Compound	Symmetry	Functional	Remark	Result
YZn2MoO6	Pca21	DFT (r2SCAN)	the magnetic order is undecided	abs(P(E<sub>F</sub>)) 89 %
NiAs-type CoSe	#194	r2SCAN+rVV10	-	abs(P(E<sub>F</sub>)) 8 %; energy change from FM to the most stable non-FM ordering 9.1 meV per magnetic atom
Mn<sub>2</sub>Co<sub>4</sub>Ga	#166	DFT (r2SCAN)	-	abs(P(E<sub>F</sub>)) 4 %
Mn3FeB16	P2/m	DFT (r2SCAN)	the magnetic order is undecided	abs(P(E<sub>F</sub>)) 19 %
CoIr<sub>2</sub>S<sub>5</sub>	#2	r2SCAN+rVV10	-	abs(P(E<sub>F</sub>)) 86 %
BaTi<sub>4</sub>Cu<sub>2</sub>	#123	DFT (r2SCAN)	-	abs(P(E<sub>F</sub>)) 5 %
KBa<sub>3</sub>Ni<sub>2</sub>Sb<sub>2</sub>O<sub>12</sub>	#160	DFT (r2SCAN)	-	abs(P(E<sub>F</sub>)) 0.00 %